Simulation summary

crystal & system & theory & remark & result \\
\hline
Pt interstitial within a freestanding 1T-PtSe₂ monolayer & - & dielectric-dependent range-separated hybrid r²SCAN & - & thermodynamically stable charge state with the Fermi level at mid-gap 0.00 e; maximum stable defect charge q_max 1 e; lower end of the range of stable charges -1 e \\
gas-phase reaction [Sr(NEtMe)2]2 → 2 Sr(NEtMe)2 & - & PBE0-D3(BJ) & not checked against measurements & dissociation enthalpy at 298 K 237.1 kJ mol⁻¹; reaction entropy ΔSr (298 K, 1 bar) 198 J/(mol K) \\
gaseous SeH(iPr) & name: hydrido(isopropyl)selenium & CCSD(T)//ωB97X-D3(BJ) & not checked against measurements; not a one-electron transition, so may not be a spectrum's first strong band; the ion is at best metastable & anion vertical detachment energy (anion consists of loosely bound fragments) 2.31 eV \\
O vacancy with added H near the Al₂O₃/Si(001) interface & 0.2 Å into the amorphous Al2O3 from interface 1, the upper (001) face of Si against Al2O3 & HSE06 & one site in one model & spin-only total magnetic moment of the supercell, charge state 0 1 Bohr magnetons; H–Si bond length, the shortest bond of the H atom, in charge state 0 1.514 angstrom; IAO charge of the H atom, charge state 0 -0.16 e; largest atomic Hirshfeld spin population, on Si, charge state 0 0.52 Bohr magnetons \\
gas-phase dissociation MoCl5(SMe) → MoCl4(SMe) + Cl & - & B2GP-PLYP-D3(BJ)//ωB97X-D3(BJ) & not checked against measurements & BDE(0 K) 1.05 eV \\
hydrogen-passivated Si₀.₅Ge₀.₅(100)-2×1 surface (one H on each dimer atom) & Si atom (in SiH2; bonded to 2 H, and to Si and Ge of the surface) of reacted SiH2 (inserted into a surface Ge-Si bond), at a coverage of 0.82/nm² & r²SCAN ΔSCF on r²SCAN+rVV10 geometries & its lab check passed, but had no case like this; one random arrangement of the alloy; other products may be lower & Si 2p3/2 core-electron binding energy (CEBE) from the adsorbate-free substrate's vacuum level on a scale anchored to one measured line 104.46 eV; Si 2p3/2 chemical shift referenced to the substrate's own Si 2p3/2 line 0.50 eV; Si 2p3/2 BE shift from the substrate line (initial-state part only) -0.22 eV; Si 2p3/2 core-level shift from the substrate line (final-state part only) 0.72 eV \\
clean molybdenum (110) surface & Si(NCO)4 adsorbed, at a gas pressure of 10 Pa, in a 1.12 nm² simulation cell & transition-state theory on r²SCAN+rVV10 & - & lg θeq for molecular adsorption at 250 °C, with no reactions considered 0.0 \\
Si replacing Co at the Σ3 (112)[11̄0] symmetrical tilt grain boundary in C1 CoSi₂ & areal concentration: one antisite defect in every 1.04 nm² & RPBE & not checked against measurements & solute binding energy at the most stable site relative to a substitutional site in bulk CoSi₂, negative if bound -0.46 eV \\
gas-phase dissociative ionization e⁻ + SiH3(NMe2) → SiH2(NMe2)⁺ + H + 2 e⁻ & - & PBE0-D3(BJ)//ωB97X-D3(BJ) & not checked against measurements & thermodynamic energy threshold E_thr at 0 K 9.94 eV \\
amorphous In-Ga-Zn oxide (In:Ga:Zn = 1:3:6) & Zn atom (bonded to 4 O; 3.77 Å from the defect) at an O vacancy holding one H (charge +1; as H on metal; the missing O was bonded to 2 Ga and 2 Zn; nearest metals Ga at 1.8 Å, Ga at 2.3 Å, Zn at 2.3 Å, Zn at 2.5 Å and Zn at 3.2 Å) & r2SCAN & not checked against measurements; a learned potential made the glass; without the cell's charged background, about 0.2 eV higher per unit of positive charge; with the core hole its sign may differ & initial-state Zn 1s core-level binding energy shift relative to the Zn average in the defect-free film 0.45 eV; initial-state zinc 1s core-electron binding energy minus that of the same atom without the defect 0.16 eV \\
gaseous GeCl2I2 & name: dichlorodiiodogermane & ωB97X-D3(BJ) & - & distance between the central Ge atom and a coordinating Cl atom 2.123 angstrom; distance between the central Ge atom and a coordinating I atom 2.455 angstrom; Cl–Ge–Cl angle 107 degrees; minimum bond angle θ(Cl–Ge–I) 109 degrees; largest angle subtended at Ge by Cl and I 110 degrees; I–Ge–I angle 112 degrees \\
electron attachment to an isolated Zn(SH)₂ molecule with dissociation into neutral Zn(SH) and the SH⁻ anion & - & r²SCAN-D4//ωB97X-D3(BJ) & not checked against measurements & thermodynamic energy threshold E_thr at 0 K 1.31 eV \\